Simulation summary

MoCoSi4 (R-3m) | DFT-PBEsol | formation energy -0.33 eV per atom